- bcc Mo Σ33 (33.6°) asymmetric grain boundary (-2 -13 5)/(-3 -3 2) with an C interstitial, site 16 of 76, sorted from most to least stable with an ML potential, 0.72 solute atoms nm⁻²: r2SCAN (remark: not checked against measurements) solute energy relative to that at its most favourable site in bulk Mo (negative values indicate a segregation tendency) -1.75 eV